Y$_3$MgRh$_2$ (space group P4/mmm) | r²SCAN | closest Y–Rh contact distance: 2.93 Å | closest Y–Mg contact distance: 3.36 Å
C14H14Cu2I2N4 (space group P-1) | r2SCAN+rVV10 | closest C–H contact distance: 1.08 Å | closest C–N contact distance: 1.29 Å | nearest-neighbour C–C distance: 1.38 Å | closest Cu–N contact distance: 1.94 Å | closest Cu–I contact distance: 2.72 Å